First-principles data

Nb₆GaBi (space group No. 200); PET-MAD-S 1.6 (machine-learned potential); cell volume per atom: 18.3 Å3/atom
Cs₃NbO₄ (space group No. 44), biaxially strained by -0.75% in the (001) plane; DFT-PBEsol; computed energy band gap: 3.52 eV
Na₂LiAu₃C₆ (space group No. 155); DSH; computed energy band gap: 3.82 eV
AgAuCl₄ (space group No. 12), under uniaxial strain of +4.5% in the [001] direction; HSE06+D3; a-axis length: 7.375 Å; b lattice parameter: 6.878 Å; cell parameter along the c axis: 7.859 Å; D_calc: 4.351 g/cm^3; ⟨d_NN⟩: 2.342 Å; minimum first-shell distance around Ag: 2.628 Å
Au₂CdGeSe₄ (space group No. 38); DFT-r2SCAN; heat of formation: -0.16 eV/atom
Ta₅Cr₂ (space group No. 12); DFT-r2SCAN; D_calc: 14.79 g/cm^3; ⟨d_NN⟩: 2.652 Å; a-axis length: 10.17 Å; b lattice parameter: 3.149 Å; cell parameter along the c axis: 7.174 Å; angle β between the conventional lattice vectors a and c: 99.69 degrees
GdSc₂ZnN (space group No. 123); mBEEF; net spin moment: 1.52 Bohr magnetons per atom
BaLi2HfSe4 (space group I-42m); DFT-PBEsol; cell volume per atom: 26.2 Å3/atom
YCu₂Sn₂ (space group No. 129), biaxially strained by +2% in the (001) plane, cell otherwise fixed; HSE12s; strain-induced change in total energy: 9.032 meV per atom; average in-plane stress (σ_xx + σ_yy)/2 (tensile > 0): 3.308 GPa
W₂TiMoS₈ (space group No. 156); r²SCAN+rVV10; computed energy band gap: 0.00 eV
CoPtF6 (space group P-31c); DFT-r2SCAN; net spin moment: 0.38 Bohr magnetons per atom
ordered Ta₀.₅Nb₀.₅As (space group No. 44); DFT-HSE06; cell volume per atom: 17.1 Å3/atom
ordered GaTe₀.₂₅Se₀.₇₅ (space group No. 8); HSE06+D3; D_calc: 4.972 g/cm^3; ⟨d_NN⟩: 2.478 Å; a-axis length: 13.30 Å; b lattice parameter: 7.683 Å; cell parameter along the c axis: 9.419 Å; angle β between the conventional lattice vectors a and c: 116.8 degrees
ordered PbSe₀.₈Te₀.₂ (space group No. 187); DFT-r2SCAN; reciprocal of the direction-averaged inverse hole effective mass: 0.298 m0
AgZr₃C₂ (space group No. 194); DFT-r2SCAN; D_calc: 6.999 g/cm^3; ⟨d_NN⟩: 2.418 Å; a-axis length: 3.326 Å; cell parameter along the c axis: 20.09 Å; mean distance between the silver site and the 12 closest atoms: 3.205 Å
TiIn₂AlO₆ (space group No. 146), biaxially strained by -1% in the (0001) plane; LAK; net spin moment: 0.09 Bohr magnetons per atom
ordered GaSb₀.₂₅As₀.₇₅ (space group No. 6); PET-OMat-S+D3(BJ) (machine-learned potential); cell volume per atom: 24.4 Å3/atom
LiSc₂NbO₆ (space group No. 146); MACE-MPA-0 (machine-learned potential); lowest zone-centre optic mode frequency (negative when imaginary): 133.2 cm-1
TiO (space group No. 225); DFT-HSE06; computed energy band gap: 0.00 eV
KLiTlBi (space group No. 160); DFT-r2SCAN (remark: without LO-TO splitting); ω_max(Γ): 328 cm-1
Sc₂Mn₄SiGeC₂ (space group No. 38); r²SCAN+rVV10; density of states within about 0.2 eV of the Fermi energy: 0.406 states/eV per atom; degree of spin polarisation around E_F: -11.63 %; maximum local spin moment: 1.818 Bohr magnetons
cubic BaTiO₃, biaxially strained by -2.4% in the (001) plane; DFT-HSE06; computed smallest valence-to-conduction band gap at the same k-point: 3.284 eV; vs experimental value: unstrained BaTiO3 (Pm-3m): band gap = 3.41 eV (thermal gap from high-temperature equilibrium conductivity (above 600 C), conductivity minimum vs PO2)
hcp Al (space group No. 194); PET-MAD-S 1.6 (machine-learned potential); Hill shear modulus: 30.12 GPa; Young's modulus (Voigt–Reuss–Hill average): 80.91 GPa; ΔE relative to Pm3̄n: -61.05 meV per atom; Poisson's ratio (Hill): 0.343; polycrystalline P-wave velocity: 6.714 km/s; transverse wave speed c_T in a polycrystalline solid: 3.280 km/s; vs experimental value: Al (Fm-3m): Young's modulus = 69 GPa (293 K), Poisson's ratio = 0.345 (293 K, isotropic aggregate), longitudinal speed of sound = 6.42 km/s (298 K), transverse speed of sound = 3000 m/s; Al (fcc, Fm-3m): shear modulus = 26.1 GPa (polycrystal)
Ca5Cd4Al (space group P4/mmm); DFT (LDA) (remark: doubtful); density of states within about 0.2 eV of the Fermi energy: 0.630 states/eV per atom
Ca₂HfSc₃Ir₄ (space group No. 21); MACE-MPA-0 (machine-learned potential); lowest zone-centre optic mode frequency (negative when imaginary): 45.87 cm-1
Ta₂MoO₈ (space group No. 35), biaxially strained by +1.6% in the (100) plane; DFT-r2SCAN; a-axis length: 3.757 Å; b lattice parameter: 20.98 Å; cell parameter along the c axis: 3.958 Å; D_calc: 6.237 g/cm^3; ⟨d_NN⟩: 1.869 Å; minimum first-shell distance around O: 1.713 Å
MgLa₂HfO₆ (space group No. 146); DFT-r2SCAN; lowest photon energy hν with α ≥ 10 μm⁻¹: 5.348 eV; reflectance at 589 nm: 13.21 %; n at 589 nm: 2.142; k at 589 nm: 0.000; n at 193 nm: 2.474; k at 193 nm: 0.934
Cd3Hg2ZnTe6 (space group Cm), -1.5% biaxial strain in the (001) plane; PET-MAD-S 1.6 (machine-learned potential); cell volume per atom: 33.5 Å3/atom
θ-Al₂Cu (space group No. 140), biaxially strained by -1.2% in the (100) plane; BEEF-vdW; density of states within about 0.2 eV of the Fermi energy: 0.326 states/eV per atom
Li₂BaSiO₄ (space group No. 121); DFT-HSE06; CBM effective mass: 0.50 m0
V₅WFe₄ (space group No. 123); DFT-PBEsol (remark: without LO-TO splitting); ω_max(Γ): 329 cm-1
NaCaLuH₆ (space group No. 174), biaxially strained by +1.6% in the (112̄0) plane; DFT-r2SCAN (remark: doubtful); reciprocal of the direction-averaged inverse hole effective mass: 1.311 m0